First-principles data

Formula	Symmetry	System	Theory	Remark	Substitution energy [eV]
ZrSc₄	C2/m, monoclinic	Ti substitutional on Sc (Ti_Sc), 1 in 24	HSE06 hybrid DFT	doubtful: it includes the strain energy of another functional's geometry	0.30
Pt₄TiSe₅Te₅	P3m1, trigonal	Br substitutional on Te (Br_Te) (site 2 of 5), 1 in 15	MS0	doubtful: it includes the strain energy of another functional's geometry	0.77
AlGa₃In₄Sb₈	Pm, monoclinic	Si substitutional on Ga (Si_Ga) (site 1 of 3), 1 in 6	BEEF-vdW	doubtful: it includes the strain energy of another functional's geometry	1.20
GaIn₃AsSb₃	R3m, rhombohedral	Si substitutional on In (Si_In) (next to 3 As and 1 Sb), 1 in 12	DFT (PBEsol)	-	1.18
Pt₃TaS₄Se₄	P3m1, trigonal	Te substitutional on S (Te_S) (site 4 of 4), 1 in 12	rVV10	-	1.15
In₃MgSr	I4̄m2, tetragonal	Pb substitutional on In (Pb_In) (5-fold site), 1 in 15	vdW-DF-C09	doubtful: it includes the strain energy of another functional's geometry	0.31
AgScSe₂	R3m, rhombohedral	Te substitutional on Se (Te_Se) (6-fold site), 1 in 14	HSE06 hybrid DFT	-	0.63
In2MnTeO8	Cmmm	Mg substituting for In, 1 in 4	BEEF-vdW	-	-1.55
ordered Ge₀.₂Si₀.₈O₂	Cm, monoclinic	N substitutional on O (N_O) (site 3 of 7), 1 in 20	DFT (PBEsol)	-	5.36
Pd₆BaSi₄	P6̄m2, hexagonal	Ga substitutional on Si (Ga_Si) (8-fold site), 1 in 12	optB88-vdW	doubtful: it includes the strain energy of another functional's geometry	-0.40
Sc₅Te₃	P3̄1m, trigonal	In substitutional on Sc (In_Sc) (5-fold site), 1 in 30	optB88-vdW	doubtful: it includes the strain energy of another functional's geometry	0.64
Sn₃As₂Se₆	P3̄, trigonal	Ag substitutional on Sn (Ag_Sn) (6-fold site), 1 in 9	r2SCAN+SOC	doubtful: it includes the strain energy of another functional's geometry	0.32
YRb₂CsI₆	R3, rhombohedral	Se substitutional on I (Se_I) (site 1 of 2), 1 in 18	DFT (PBEsol)	-	2.00
Ir₅La₂B₄	Fmmm, orthorhombic	Ag substitutional on Ir (Ag_Ir) (site 2 of 3), 1 in 15	DFT (PBEsol)	-	2.64
BaCaZn	P4/nmm	Cu substituting for Zn, 1 in 8	r2SCAN+D4	-	0.62
Ti6ZnBi	Pm-3	Pb substituting for Bi, 1 in 4	PET-OMAD-S (machine-learned potential)	-	0.28
Ba5Bi3	P63/mcm	K substituting for Ba (14-fold site), 1 in 20	r2SCAN meta-GGA	-	0.46
Ga₇CuBa₂	Cmm2, orthorhombic	Al substitutional on Ga (Al_Ga) (site 2 of 5), 1 in 21	r2SCAN meta-GGA	-	0.32
Ru₂PrP₂	I4/mmm, tetragonal	Y substitutional on Pr (Y_Pr), 1 in 5	PET-OMat-S (machine-learned potential)	-	-0.03
ZnRh₅Sc₂B₂	P4/mbm, tetragonal	Ga substitutional on B (Ga_B), 1 in 8	r2SCAN meta-GGA	-	1.14
low cristobalite (SiO₂)	-	Cd substitutional on Si (Cd_Si), 1 in 8	DFT (PBEsol)	-	10.40
GaZnCu₆	P6̄m2, hexagonal	Au substitutional on Cu (Au_Cu) (site 1 of 2), 1 in 18	MACE-MPA-0 (machine-learned potential)	-	-0.02
In₅RhSc	P4/mmm, tetragonal	Nb substitutional on Sc (Nb_Sc), 1 in 4	AM05	doubtful: it includes the strain energy of another functional's geometry	2.13
Ta	P6₃/mmc, hexagonal	substitutional Zr impurity (Zr_Ta) (16-fold site), 1 in 36	r2SCAN+SOC	doubtful: it includes the strain energy of another functional's geometry	0.10